Computed values

According to DFT (PBEsol), perovskite SrTiO3 with 6 Sr replaced by Nd and 6 Ti by Al in a supercell of 8 formula units (one quasi-random cell, stress-free, space group Amm2, pseudocubic axes a ≤ b ≤ c) (remark: the same calculation in r2SCAN+rVV10 missed its lab check; omits the quantum motion that keeps real SrTiO3 non-polar) has a soft-mode frequency (E ∥ a) of 170 cm⁻¹, a polar soft-mode frequency ω_SM along b of 21 cm⁻¹, a c-axis soft-mode frequency of 21 cm⁻¹, a soft-mode dielectric strength normalised to the sum over all polar phonons (E ∥ a) of 0.20, a fractional soft-mode contribution to ε_ion along b of 0.13 and a relative contribution of the soft mode to the lattice dielectric constant along c of 0.13.

At the r2SCAN+rVV10 level, antipolar Pbca Hf0.5Zr0.5O2 co-doped with 6.25% Sc on the cation sublattice and 3.12% H on the anion sublattice (stress-free, one quasi-random Hf15Zr15Sc2O62H2 cell) shows an effective coordination number of scandium of 6.8, a mean interatomic distance from Sc to its bonded neighbors of 2.152 Å, an effective coordination number of hafnium of 6.9, a mean interatomic distance from Hf to its bonded neighbors of 2.133 Å, an effective coordination number of zirconium of 6.8 and a mean interatomic distance from Zr to its bonded neighbors of 2.144 Å.

At the optB88-vdW on rev-vdW-DF2 geometries level, an ordered monolayer of the alcohol C12H26O (R-OH → RO* + H*, R = dodecyl, H* on a surface anion) on bare w-ZnO(10-10) (2.98 molecules per nm², 1 per cell) (remark: this kind of calculation missed its lab check; such changes were mostly too negative) shows a work function shift ΔΦ on coating (vacuum-level step, excluding band bending) of -0.76 eV.

According to LAK on r2SCAN geometries, a Zn atom (bonded to 4 O; 2.71 Å from the defect) at interstitial H (charge -1; as a hydroxyl; nearest metals Ga at 2.4 Å, In at 2.5 Å, Ga at 2.7 Å, Zn at 2.7 Å and In at 2.7 Å) in amorphous InGaZnO_x (In/Ga/Zn molar ratio 2/1/1) (remark: such values missed their lab check; a learned potential made the glass; metals trap two of the electrons, and in HSE06 such forms are almost never as stable as charge +1; includes a lasting rearrangement of the glass) has a ⁶⁷Zn NMR quadrupolar coupling parameter C_Q of -30.2 MHz.

According to rev-vdW-DF2, the surface reaction HCOOH* → CHOH* + O* over Ru(0001) in the presence of 2.5 adsorbed acac groups per nm² (1.59 nm² cell, acac: acetylacetonate) (remark: this method missed its lab check on clean surfaces' barriers; any barrier to entering the layer is left out) has a transition-state energy relative to the gas-phase reactant of 0.06 eV.

According to r2SCAN+rVV10, a surface Si atom (bonded to H and 3 Si; 2.0 Å below the adsorbate-free surface's top heavy atom) beside intact adsorbed RuO4 on H-terminated Si(110) (one H per top-layer Si atom) (coverage 0.80 per nm²) (remark: at best metastable, as a reacted form is lower; a bond of the surface opens) has a Si–H bond length of 1.51 Å, a d_min(Si–Si) of 2.33 Å and a length of the longest silicon–silicon bond of 2.35 Å.

According to DFT (PBEsol), the band of the antisymmetric C-H stretch of CH3 bonded to N (the highest in wavenumber of 3 such; 2 modes per cell) at the reacting site after the step SiMe2(NMe2)2 → SiMe2(NMe2)* + NMe2* on bare monoclinic HfO2(-111) (1.3 nm² cell) (remark: not checked against measurements; the product may have lower forms) has a per-cell infrared absorption intensity for light polarized normal to the surface of 3.8 km/mol.

According to r2SCAN+rVV10, OH adsorbed on hydroxylated α-Al2O3(0001), with 5.1 terminal OH and 5.1 bridging OH per nm² (coverage 0.73 per nm², intact) (remark: the gap nearly closes, so it's sensitive to the cell and method; at best metastable, as a reacted form is lower in r2SCAN+rVV10; a bond of the surface opens) has a q_ads (Bader, net) of -0.84 e, an adsorption-induced vacuum level shift of -0.39 eV and an absolute Hirshfeld spin moment of the adsorbate of 0.00 μ_B.

At the DD-PBE0 on HSE06 geometries level, substitutional N on the O site in bixbyite indium oxide [Ia-3] (charge +2, spin 1/2, about C1 symmetry, nucleus: N with 1 O at 1.39 Å and 3 In at 2.29 to 2.32 Å, part of the defect and with the most spin) shows a ¹⁴N isotropic hyperfine coupling constant of 25.5 MHz, a ¹⁴N anisotropic hyperfine constant b (A∥ = a + 2b) of 33.4 MHz, a quadrupolar coupling constant C_Q for nitrogen-14 of -6.54 MHz and a Voronoi atomic spin population ρ of 0.642 electrons.

According to r2SCAN+rVV10//rev-vdW-DF2, the reaction ZrBr4* + AlH3* → AlH3Br* + ZrBr3* on Al-terminated D023-ZrAl3(110) (remark: this method puts whole depositions too far uphill) has a surface reaction energy ΔE, each adsorbate in its own cell of 0.76 eV.

According to rev-vdW-DF2, the elementary step Al(CH3)2Cl* → Al(CH3)Cl* + CH3* over the Al termination of Al3Ti(110) in the presence of preadsorbed titanium (17.9 atoms/nm²) (1.4 nm² cell) (remark: the surface itself rearranges; the program warned about an electronic state; the layer rearranges into a lower form than its reference) has a stretched Al-C bond length in the TS geometry (bond breaking) of 2.55 Å, a modulus of the imaginary harmonic frequency of the transition structure on a rigid slab of 13 cm⁻¹ and a zero-point energy contribution to the forward activation barrier of -0.05 eV.

According to ωB97M-V//ωB97X-D3(BJ), the gas-phase dissociation La(NEtMe)2(OH)⁻ → La(NEtMe)2⁻ + OH (remark: not checked against measurements) has a dissociation energy D_0 of 4.99 eV.

According to ωB97X-D3(BJ), the transition state for the gas-phase protolysis reaction WH2Cl3 + H2 → WH3Cl2 + HCl (doublet path) has a forming H–Cl bond length of 1.44 Å and a Mayer's bond order for the nascent hydrogen-chlorine bond of 0.59.

According to optB88-vdW//rev-vdW-DF2, the elementary step cyclo[C(CF3)CHC(CF3)OSiO]* → SiOC(CF3)(CHC(CF3)(O))* on the Cu(111) surface (remark: the same calculation in rev-vdW-DF2 missed its lab check; only an estimate, as no saddle converged; the top lies below the separated reactants or products) has a transition-state energy relative to the adsorbed reactant of 0.85 eV.

According to r2SCAN+rVV10//rev-vdW-DF2, the reaction Ir(CH2CHCHCH2)(Cp)* → Ir(CH2CHCCH2)(Cp)* + H* on Ir(211) precovered with 5.5 H per nm² (1.82 nm² cell) (remark: the same calculation in rev-vdW-DF2 missed its lab check on clean surfaces' barriers; the clean surface was searched harder than the layer; it binds differently on the clean surface) has a transition-state destabilisation relative to the clean surface, both energies referenced to the gas (positive = less stable) of 1.74 eV.

At the TASK on r2SCAN geometries level, Ca-substituted GaN (P63mc, Ga-site dopant fraction 6.25%, dopant concentration 2.7×10²¹ cm⁻³) (periodic array of neutral dopants, at the undoped r2SCAN lattice, no spin-orbit coupling) (remark: not checked against measurements; the valence band edge is ill-defined) shows a calculated average position of the spin-minority impurity-derived gap band with respect to the valence band top of 0.32 eV, a calculated lower edge of the minority-spin impurity band in the gap relative to the VBM of 0.10 eV, a calculated energy above E_v of the top of the minority-spin impurity band in the band gap of 0.49 eV, an occupation of the minority-spin impurity band in the band gap of 50 %, a percentage calcium character of the dopant-induced in-gap band in the minority spin channel of 10 % and a weight of the minority-spin in-gap impurity band on the neighbors of Ca of 70 %.